Simulation summary

Calculations on the reaction HCO* → CO* + H* on Ni/Si-terminated NiSi(111) with r2SCAN+rVV10//rev-vdW-DF2 (remark: the same calculation in rev-vdW-DF2 missed its lab check; a much lower path may exist) yield an activation barrier from the adsorbed reactant of 1.65 eV.

Calculations on interstitial P in Ir in No. 225 (lowest-energy site, P coordinated by 6 Ir) with DFT (r2SCAN) (remark: rough, from a coarse k-mesh) yield a relaxation volume of 19.3 Å³.

With r2SCAN+rVV10, we obtain for the reaction O-H* + SiH2Cl2 → O-SiH2Cl* + HCl (first ligand exchange) on Si(100)-(2×1), with one OH and one H on each dimer, and every OH on the same side of the row (1.18 nm² cell) a H-Cl distance at the transition state (a bond that the reaction forms) of 2.11 Å, a Si-O distance at the transition state (a bond that the reaction forms) of 1.77 Å, a O-H distance at the transition state (a bond that the reaction breaks) of 0.99 Å and a Si-Cl distance at the transition state (a bond that the reaction breaks) of 2.31 Å.

With DFT (r2SCAN), we obtain for a Si dangling bond (backed by two Si and one O) with P in place of the Si near the interface of HfO2/SiO2 on Si(001) (0.6 Å below the upper SiO2/Si(001) interface (interface 1), in the Si) (remark: one site in one model; shallow levels aren't counted) a stable charge across the gap of Si of 0.00 e.